First-principles data

| crystal | symmetry | system | functional | remark | result |
|---|---|---|---|---|---|
| HfTi2FeOs2Al6 | Imm2 | - | r2SCAN | - | maximum phonon frequency at Γ (simulation cell) 414.8 cm⁻¹; mixing enthalpy with respect to Imm2 HfTi₂Os₃Al₆ and Imm2 HfTi₂Fe₃Al₆ -8.058 meV/atom |
| Bi₂CdSi | I-42d | +2% uniaxial strain along [100], other dimensions held | PBEsol | without LO-TO splitting | highest Γ-point phonon frequency 288 cm⁻¹ |